DFT results

tetragonal Ba2Mg2TiN4 (P42/mcm) | r2SCAN+rVV10 | atomic volume: 16.8 Å³ per atom